First-principles data

When H4Li3Pt3 in Pmmm is calculated with r2SCAN meta-GGA, the formation energy is -0.48 eV atom⁻¹.
When AlNaTe2 in I-42d is calculated with r2SCAN meta-GGA, the mean refractive index change per unit pressure is 29.73 10⁻³ per GPa, the maximum stress-optic constant C is 97.38 per TPa and the maximum M2 (longitudinal acoustic mode) is 51.5 10⁻¹⁵ s³/kg.
When AlSiTc in P4/nmm is calculated with PET-OMAD, Reuss's bound at 300 K (on a structure that the potential relaxed and DFT didn't), the bulk modulus in the Reuss approximation at room temperature computed with a machine-learned force field is 174 GPa.
We ran r2SCAN meta-GGA on Y2MgAl3 in R-3m and found that its computed band gap is 0.00 eV.
When Heusler MgYZn2 is calculated with phonons alone in PBEsol, at 300 K, the electronic mean free path ℓ at room temperature is 11.6 nm.
We ran r2SCAN meta-GGA on lithium hexafluorotantalate in R-3 and found that its formation energy is -3.48 eV atom⁻¹.
When MgIr5Zn2B2 in P4/mbm is calculated with r2SCAN meta-GGA, the D_calc is 14.69 g/cm³, the formation energy with respect to competing phases is 172 meV/atom, the cohesive energy Ec is 5.50 eV atom⁻¹ and the total density of states (TDOS) at EF is 0.28 per eV per atom.
When B2F4H4Li2 in P-4 is calculated with r2SCAN meta-GGA, the D_calc is 1.49 g/cm³, the formation energy with respect to competing phases is 52 meV/atom and the cohesive energy Ec is 4.12 eV atom⁻¹.
We ran r2SCAN, averaged at 300 K on Cu2Ge4Se7Si in Imm2 and found that its average effective mass of holes is 0.44 mₑ.
We ran a learned potential, quasi-harmonic to first order, on a structure that the potential relaxed and DFT didn't on InLi2Y in Fm-3m and found that its MLIP-predicted CLTE at room temperature, averaged over the three axes is 20.2 ppm/K, its MLIP-predicted mode-averaged Gruneisen parameter at room temperature is 1.46, its MLIP-predicted isochoric thermal pressure coefficient at room temperature is 2.71 MPa/K, its axial thermal expansivity along a at room temperature using a machine-learned force field is 20.2 ppm/K, its αb (300 K, MLIP) is 20.2 ppm/K and its coefficient of linear thermal expansion parallel to c at room temperature (machine learning force field) is 20.2 ppm/K.
We ran r2SCAN meta-GGA on Pd3Ag5Cd8 in P4/mmm and found that its formation energy is -0.21 eV atom⁻¹.
We ran r2SCAN meta-GGA on magnesium tungsten oxide in C2/m and found that its D_calc is 5.94 g/cm³, its formation energy with respect to competing phases is 37 meV/atom and its cohesive energy Ec is 6.12 eV atom⁻¹. Experiment gives MgWO4 (P2/c) a density of 6.89 g/cm³.
When lithium zinc vanadate in Cmcm is calculated with r2SCAN meta-GGA, the formation energy is -2.24 eV atom⁻¹.
When AsH2Li in C2 is calculated with r2SCAN+rVV10, the V/N is 15.6 Å3/atom.
We ran DFT (PBE) on LiN2 in I4/mmm and found that its net spin moment is 0.00 μB/atom.
When Cu2Li2NaP2 in P63mc is calculated with r2SCAN meta-GGA, the energy width ΔE of the transparent range above the lowest plasmon resonance is 0.21 eV, the photon-energy span of the hyperbolic band is 1.05 eV, the CIELAB chroma C*ab is 14, the L* value is 58, the CIE a* is -12 and the CIELAB yellow-blue coordinate b* is -7.